Formula, Symmetry, Case, Method, Remark, Result
Nb₂W₂MoC₅, P3m1, -, GGA-PBEsol, without LO-TO splitting, highest optical phonon frequency at Γ 730 cm-1
InCuHfSe₃, Cmcm, -, PET-OMAD-S (machine-learned potential), without LO-TO splitting, highest optical phonon frequency at Γ 211 cm-1
La₃ZnN₃, P4/mmm, -, BEEF-vdW, -, ΔH_f -1.06 eV atom⁻¹
InCu2Ga3O6, C2/m, -, MACE-MPA-0 (machine-learned potential), doubtful: the cell and its end members may not have kept one structure, mixing energy relative to CuGaO₂ and InGaO₂ in the R-3m structure 64.56 meV atom⁻¹
RhCd, P2₁3, -, HSE, -, ΔH_f 0.01 eV atom⁻¹
Ta₂WSi₆, C222, -, r²SCAN, without LO-TO splitting, highest optical phonon frequency at Γ 431 cm-1
SiGa, Amm2, -, r²SCAN, -, mean density of states in a window of roughly ±0.2 eV centred on E_F 0.394 states/eV per atom
LaCuSnS₃, P2₁/m, "biaxially strained by +2% in the (001) plane, cell otherwise fixed", HSE, -, calculated E_g^dir 2.257 eV